When rhombohedral MgSnSi2O6 [R3] is calculated with PBEsol+D3(BJ) (remark: doubtful: it includes the strain energy of another functional's geometry), the enthalpy of formation is -2.40 eV/atom.
We ran GGA-PBEsol on hexagonal Hf2Co3Ge [P63/mmc] and found that its enthalpy of formation is -0.58 eV/atom.